DFT results

compound & case & functional & remark & result \\
\hline
gas-phase reaction WF6 + Si(NH2)(OSiH3)3 → W(NH2)F5 + SiF(OSiH3)3 & second reactant: a molecular model of an amino group on oxide; surface modeled: silicon oxynitride & ωB97M-V//ωB97X-D3(BJ) & not checked against measurements; DFT didn't confirm the whole path & enthalpy change at 298 K from the separated reactants to the singlet activated complex of step 1 of 2 27.8 kJ/mol \\
monoclinic HfO$_{2}$ & point defect $\mathrm{Rh_{i}}$, most stable geometry for each charge state & DFT-HSE06 & not checked against measurements & defect relaxation volume in charge state -1 at E$_{F}$ = E$_{VBM}$ 8.8 Å3; relaxation volume in charge state -1 with the Fermi level at the conduction band minimum 8.7 Å3; rate of change of the formation energy with equibiaxial tensile strain in (001), charge -1, Fermi level at the top of the valence band -228 meV/%; strain coefficient of the formation energy for uniaxial stress along [100], tension positive, charge state q = -1, E$_{F}$ = VBM -72 meV/% \\
aqueous reaction of H$_{3}$PO$_{4}$ with SiF$_{3}$–NHSiH$_{3}$ (a molecular model of silicon nitride) to cleave the Si–N linkage & without additional explicit water molecules, etchant 1 mol L⁻¹, associative route & PBE0-D3(BJ)/SMD//B3LYP-D4 & this method missed its lab check; no saddle was found, so a constrained structure stands in for it & Gibbs free energy of the first transition state (Si-O bond formation) relative to the separated reactants at 25 °C 29.7 kJ/mol \\
anatase polymorph of TiO$_{2}$ with 1 O-site vacancy and substitution of 2 Ti by Y per 24 formula units & lowest-energy configuration found, zero stress, space group Pm, axes of the ideal anatase cell with a ≤ b & DFT-PBEsol & not checked against measurements & a 3.790 angstrom; b-axis lattice constant 3.791 angstrom; length of lattice vector c 9.811 angstrom; V/Z 35.24 Å3; greatest deviation of any interaxial angle from 90° 0.1 ° \\
beta-Si$_{3}$N$_{4}$ & $\mathrm{Ti_{Si}}$–$\mathrm{Mg_{Si}}$ pair, charge -1, spin 1/2, about C1 symmetry, nucleus: N with 3 Si at 1.74 to 1.76 Å, 2.86 Å from the atom with the most spin & DFT-HSE06 & - & p-orbital spin population in the atom's PAW sphere 0.056 electrons \\
a-InGaO (In:Ga = 3:1) & O atom (bonded to 3 In; to 4 In without the defect; 3.29 Å from the defect) at interstitial H (charge -1; as H on metal; nearest metals Ga at 1.6 Å, In at 2.4 Å, In at 3.1 Å, In at 3.3 Å and Ga at 3.6 Å) & HSE06 on r2SCAN geometries & such values missed their lab check; a learned potential made the glass; usually not the lowest form at this charge; includes a lasting rearrangement of the glass & ¹⁷O quadrupole coupling constant (C_Q) 1.99 MHz \\
reaction Cu(cyclo[CCHCHCHCH])(P(CH3)3)* → Cu(P(CH3)3)* + cyclo[CCHCHCHCH]* on Al/Cu-terminated η2-CuAl(001) (axes b < c < a) & - & rev-vdW-DF2 & this method missed its lab check & reaction barrier measured from the adsorbed reactant 0.73 eV \\
an extra Nb atom in amorphous Ru80P20 & relaxed from the largest voids, mean over sites & PBEsol on r2SCAN geometries & not checked against measurements; a learned potential made the glass; other atoms move most in some hops & dissolution energy at the saddle point of the lowest-barrier hop, relative to bulk Nb 1.18 eV \\
a C vacancy near the interface of nitrided SiO2 on the polar faces of 4H-SiC & 3.8 Å into the 4H-SiC from interface 1, the Si face, (0001), of 4H-SiC against nitrided SiO2, at a site bonded to 4 Si & DFT-r2SCAN & one site in one model; the same calculation in HSE06 missed its lab check & (+2/+1) charge transition level above the VBM of 4H-SiC 1.03 eV; (+1/0) charge transition level above the VBM of 4H-SiC 1.31 eV; (0/-2) charge transition level above the VBM of 4H-SiC 2.11 eV \\
a-InGaZnO$_{4}$ & O atom (of a hydroxyl; neighbours Zn at 2.03 Å (which has 4 O), Zn at 2.07 Å (5 O), In at 2.35 Å (6 O); H at 0.970 Å; 0.97 Å from the defect) at interstitial H (charge +1; as a hydroxyl; nearest metals In at 2.5 Å, Zn at 2.5 Å, Zn at 2.5 Å, Ga at 2.8 Å and Zn at 3.1 Å), broadened by 1 eV, energy scale aligned to the experimental peak of ZnO & LAK with a full core hole on r2SCAN geometries & not checked against measurements; a learned potential made the glass & σ$_{peak}$ (O K-edge absorption, 1st of 2 peaks) 1.51 Mb; maximum cross-section σ$_{max}$ of O K-edge absorption peak 2 of 2 0.77 Mb \\
a-GaZnO (Ga:Zn = 1:5) & Zn atom (bonded to 4 O; 2.71 Å from the defect) (the higher in shift of 2 such) at an O vacancy (charge +2; the missing O was bonded to 1 Ga and 2 Zn; nearest metals Ga at 2.4 Å, Zn at 2.7 Å, Zn at 2.7 Å, Zn at 2.7 Å and Zn at 2.8 Å) & DFT-r2SCAN & not checked against measurements; a learned potential made the glass; without the cell's charged background, about 0.2 eV higher per unit of positive charge; with the core hole its sign may differ & Zn 1s binding energy shift in the initial-state approximation, relative to the Zn mean in the pristine film 0.34 eV; initial-state zinc 1s core-electron binding energy minus that of the same atom without the defect 0.22 eV \\
P-on-Se substitutional defect in unsupported monolayer 2H-WSe$_{2}$ subjected to 2% equibiaxial compression & - & DFT-HSE06 & depends on the cell's size; a lower bound, as the guest's own compounds aren't counted; not checked against measurements & ΔH$_{f}$ of the neutral defect, W-rich, P referenced to black P 0.64 eV; ΔH$_{f}$ of the neutral defect, Se-rich, P referenced to black P 1.59 eV \\